According to SOGGA, a (1 1 0)-oriented surface of TiCoAgAl (P4mm) (12.1 Å slab) has a DOS within ~0.2 eV of EF of 0.798 states/eV per atom.
At the r²SCAN level, a (1 0 0)-oriented surface of ScZrTi2P2 (I4mm) (7.3 Å slab) shows a DOS within ~0.2 eV of EF of 0.935 states/eV per atom.
At the MS-B86bl level, TiAuAl (P-6m2) shows a DOS within ~0.2 eV of EF of 0.734 states/eV per atom and an average Fermi velocity of 3.347 10⁵ m/s.
At the HSE06 level, a (100)-oriented slab of VTaC2 (thickness: approx. 13 Å) shows a DOS within ~0.2 eV of EF of 0.295 states/eV per atom.
At the PBEsol level, a (1 1 0)-oriented surface of Rh4PtGa5 (P4/mmm) (6.2 Å slab) shows a DOS within ~0.2 eV of EF of 0.522 states/eV per atom.
According to HSEsol, a (1 0 0)-oriented surface of Au3Sn4 (C2/m) (3.8 Å slab) has a DOS within ~0.2 eV of EF of 0.545 states/eV per atom.
According to TASK, a (1 0 0)-oriented surface of CeRu2P2 (I4/mmm) (8.0 Å slab) has a DOS within ~0.2 eV of EF of 0.880 states/eV per atom.
According to r2SCAN+SOC, RuRhPtAl3 (Amm2) has a DOS within ~0.2 eV of EF of 0.207 states/eV per atom.
According to vdW-DF3-opt2, a (10-10)-oriented surface of V3Mo3Si2 (R32) (9.7 Å slab) has a DOS within ~0.2 eV of EF of 0.912 states/eV per atom.
According to vdW-DF-C09, a (1 0 0)-oriented surface of VIr5 (Cmmm) (3.8 Å slab) has a DOS within ~0.2 eV of EF of 1.589 states/eV per atom.
At the r²SCAN level, a (1 0 0)-oriented surface of BaAg2BSe4 (I-42m) (17.0 Å slab) shows a DOS within ~0.2 eV of EF of 0.379 states/eV per atom.
At the PBEsol level, a (1 0 0)-oriented surface of LaFeSi2 (Cmcm) (10.3 Å slab) shows a DOS within ~0.2 eV of EF of 0.717 states/eV per atom, a degree of spin polarisation around EF of -50.38 % and a largest atomic spin magnetic moment of 1.107 μB.